First-principles data

r²SCAN run on near-interface N_O in an a-Al₂O₃/a-InGa₃Zn₂O₈ stack, interface 1, depth 1.1 Å into a-InGa₃Zn₂O₈, CN(Ga) = 2, CN(In) = 1 (remark: one site in one model; the glass itself may hold the carrier; includes a wider rearrangement of the stack; not converged with the cell's size; the same calculation in HSE06 missed its lab check) finished: Fermi level above the amorphous InGa₃Zn₂O₈ VBM at which charge states +3 and +2 have equal formation energy = 1.09 eV, Fermi level above the amorphous InGa₃Zn₂O₈ VBM at which charge states +2 and -1 have equal formation energy = 1.17 eV
TASK run on near-interface N_O in an a-HfO₂/a-InGa₃Zn₂O₈ stack, in the amorphous InGa₃Zn₂O₈, 0.6 Å away from interface 1 (remark: one site in one model; the glass itself may hold the carrier; includes a wider rearrangement of the stack; the same calculation in HSE06 missed its lab check) finished: Fermi level above the amorphous InGa₃Zn₂O₈ VBM at which charge states +2 and +1 have equal formation energy = 1.97 eV, Fermi level above the amorphous InGa₃Zn₂O₈ VBM at which charge states +1 and -1 have equal formation energy = 1.78 eV